| formula | symmetry | system | functional | remark | result |
|---|---|---|---|---|---|
| HgGeH<sub>6</sub> | Fm-3m | - | WC | - | D(E) averaged from about 0.2 eV below to about 0.2 eV above E<sub>F</sub> 0.125 states/eV per atom |
| Ag<sub>2</sub>CoAl<sub>3</sub> | P4/mmm | - | PBEsol | - | lowest Γ-point phonon frequency excluding acoustic modes (imaginary reported as negative) 67.53 cm-1 |
| CuPbF<sub>6</sub> | P3 | - | N12 | doubtful: it includes the strain energy of another functional's geometry | formation energy from the elements -1.8 eV/atom |
| URhGa<sub>5</sub> | P4/mmm | - | r2SCAN | - | formation energy from the elements -0.5 eV/atom |
| AuPF<sub>6</sub> | Fm-3m | - | PBEsol | - | m<sub>e</sub>* 0.65 m_e |
| NiAu<sub>3</sub>In | I4mm | -2% equibiaxial strain in (100) | r2SCAN | - | average volume per atom 17 Å³/atom |
| La<sub>4</sub>Rh<sub>2</sub>Cu<sub>3</sub>Au | Cm | +1% equibiaxial strain in (001) | PBEsol | - | lattice constant a 10.33 angstrom; b-axis length 4.057 angstrom; c lattice constant 11.19 angstrom; density 8.692 g/cm^3; mean NN distance 2.705 angstrom; shortest La–neighbor distance in the first coordination shell 2.832 angstrom |
| ScGaN2 | P-3m1 | - | r2SCAN | - | m<sub>e</sub>* 0.36 m_e |
| Fe<sub>5</sub>RhPt<sub>2</sub> | I4/mmm | +2% equibiaxial strain in (001) | PBEsol | - | total magnetic moment per atom 1.8 μ_B/atom |
| V<sub>15</sub>Ta | Cmmm | - | PET-OMat-S (machine-learned potential) | - | average volume per atom 14 Å³/atom |
| ScTaO<sub>4</sub> | Pnc2 | - | HSE06 | - | average volume per atom 12 Å³/atom |
| PtNi<sub>2</sub>Ge<sub>4</sub> | R-3m | +1.2% equibiaxial strain in (0001) | HSE06 | - | D(E) averaged from about 0.2 eV below to about 0.2 eV above E<sub>F</sub> 0.258 states/eV per atom; total energy per atom referenced to zero strain 3.881 meV atom⁻¹; average of the two in-plane principal stresses (tension taken as positive) 3.329 GPa |
| ordered SnS<sub>1.5</sub>Se<sub>0.5</sub> | P-1 | - | PET-MAD-S 1.6+D3(BJ) (machine-learned potential) | - | average volume per atom 24 Å³/atom |
| Ir<sub>2</sub>RhS<sub>8</sub> | P-1 | - | rSCAN | doubtful: it includes the strain energy of another functional's geometry | formation energy from the elements -0.5 eV/atom |
| CaNi<sub>5</sub>AlGa | Cmcm | - | r2SCAN | - | formation energy from the elements -0.2 eV/atom |
| C4H6Cl10Ge4 | P-1 | -1% uniaxial strain along [010] | r²SCAN+D3(BJ)-ATM | - | total energy per atom referenced to zero strain 0.031 meV atom⁻¹; uniaxial stress σ (positive in tension) -0.072 GPa |